{"compound": "NiCp(NO) adsorbed on Ni/Si-terminated NiSi(111) precovered with 2.6 H per nm²", "system": "slab cell with a surface area of 1.16 nm²", "method": "rev-vdW-DF2", "shortest bond from adsorbate Ni to surface Si [Å]": 2.33, "shortest bond from adsorbate Ni to surface Ni [Å]": 2.48, "shortest bond from adsorbate N to surface Si [Å]": 1.77, "shortest bond from adsorbate N to surface Ni [Å]": 2.07, "shortest bond from adsorbate O to surface Si [Å]": 1.72, "longest Ni-C bond length within the adsorbate [Å]": 2.15}
{"compound": "NiCp(NO) adsorbed on Ni-terminated δ-Ni2Si(100) (axes b < a < c) precovered with 7.6 H per nm²", "system": "slab cell with a surface area of 1.05 nm²", "method": "rev-vdW-DF2", "remark": "the layer rearranges into a higher form than its reference, and a lower one may exist", "shortest bond from adsorbate Ni to surface Si [Å]": 2.31, "shortest bond from adsorbate Ni to surface Ni [Å]": 2.41, "shortest bond from adsorbate C to surface Ni [Å]": 2.10, "shortest bond from adsorbate N to surface Ni [Å]": 1.77, "longest Ni-C bond length within the adsorbate [Å]": 2.10, "longest C-C bond length within the adsorbate [Å]": 1.47}